Computed values

AgCu8 [No. 139] / MACE-MPA-0 (machine-learned potential) / relative energy vs. the P-31m polymorph -10.72 meV atom⁻¹